DFT results

Crystal; Space group; Functional; Result
F6KMnSc; #163; r2SCAN+U; "average Bader volume of K 20.9 Å³; average Bader volume of Mn 10.3 Å³; average Bader volume of Sc 8.2 Å³; average Bader volume of F 17.5 Å³"
Ti2Rh5ZnB2; P4/mbm; DFT-r2SCAN; "average Bader volume of Ti 9.7 Å³; average Bader volume of Rh 16.1 Å³; average Bader volume of Zn 10.8 Å³; average Bader volume of B 6.9 Å³"
ordered SrSe0.5S0.5; #129; r2SCAN+rVV10; "average Bader volume of Sr 19.2 Å³; average Bader volume of Se 39.9 Å³; average Bader volume of S 37.0 Å³"
C10H17N5O5; P21; r2SCAN+rVV10; "average Bader volume of C 7.5 Å³; average Bader volume of H 4.4 Å³; average Bader volume of O 18.2 Å³; average Bader volume of N 13.9 Å³"
Au2CdY; #225; DFT-r2SCAN; "average Bader volume of Y 14.5 Å³; average Bader volume of Au 25.1 Å³; average Bader volume of Cd 18.4 Å³"
MnRh6Ti5; #10; DFT-r2SCAN; "average Bader volume of Ti 9.4 Å³; average Bader volume of Mn 11.5 Å³; average Bader volume of Rh 19.5 Å³"
B5Na3O8S; #14; DFT-r2SCAN; "average Bader volume of Na 9.2 Å³; average Bader volume of B 1.5 Å³; average Bader volume of O 15.3 Å³; average Bader volume of S 36.8 Å³"
ClNiO2Sb; #11; r2SCAN+U+rVV10; "average Bader volume of Ni 9.9 Å³; average Bader volume of Sb 18.0 Å³; average Bader volume of O 12.5 Å³; average Bader volume of Cl 25.1 Å³"